Simulation summary

Task: estimate the r²SCAN+rVV10 result for an MFM capacitor at 0 V (ferroelectric: tetragonal P4mm PbZr0.5Ti0.5O3 (001), both electrodes: Pd (001)) (16 cation planes thick, ending in (Zr,Ti)O2 below and PbO above, ordered alloy, fcc Pd strained to fit the film, single domain, polarized away from the top interface, planes counted from the interface that the polarization points away from) (remark: not checked against measurements; an interface reacted).
Answer: mean cation Bader charge in cation plane 13 1.40 e, mean cation Bader charge in cation plane 14 2.46 e, mean cation Bader charge in cation plane 15 1.40 e and mean cation Bader charge in cation plane 16 2.27 e

Task: estimate the r²SCAN+rVV10 result for a shorted capacitor of tetragonal (P4mm) PbTiO3 (001) between Ru-ended RuAl(001) electrodes (16 cation planes thick, ending in TiO2 below and PbO above, CsCl-type RuAl strained to fit the film, abrupt single-domain model, polarized toward the top interface, planes counted from the interface that the polarization points away from) (remark: not checked against measurements; the electrode is strained by up to 8.0%).
Answer: mean cation Bader charge in cation plane 13 2.29 e, mean cation Bader charge in cation plane 14 1.43 e, mean cation Bader charge in cation plane 15 2.28 e and mean cation Bader charge in cation plane 16 1.00 e

Q: What does r²SCAN+rVV10 give for an MFM capacitor at 0 V (ferroelectric: tetragonal P4mm PbZr0.5Ti0.5O3 (001), both electrodes: Ir (001)) (17 cation planes thick, ending in PbO, ordered alloy, fcc Ir strained to fit the film, abrupt single-domain model, planes counted from the interface that the polarization points away from) (remark: not checked against measurements)?
A: The mean cation Bader charge in cation plane 13 is 1.40 e, the mean cation Bader charge in cation plane 14 is 2.45 e, the mean cation Bader charge in cation plane 15 is 1.40 e, the mean cation Bader charge in cation plane 16 is 2.45 e and the mean cation Bader charge in cation plane 17 is 1.04 e.

Q: What does r²SCAN+rVV10 give for an MFM capacitor at 0 V (ferroelectric: tetragonal P4mm KNbO3 (001), both electrodes: Ag (001)) (17 cation planes thick, ending in NbO2, fcc Ag strained to fit the film, started as one domain, polarity named as it started, planes counted from the interface that the polarization points away from) (remark: not checked against measurements; the film split into two opposed domains, so its polarization and field are only means)?
A: The mean cation Bader charge in cation plane 13 is 2.80 e, the mean cation Bader charge in cation plane 14 is 0.83 e, the mean cation Bader charge in cation plane 15 is 2.79 e, the mean cation Bader charge in cation plane 16 is 0.83 e and the mean cation Bader charge in cation plane 17 is 2.68 e.